Computed values

| Compound | Symmetry | Method | Calculated bandgap [eV] |
|---|---|---|---|
| LaBiTi2O6 | R32 | PBEsol+U | 0.0 |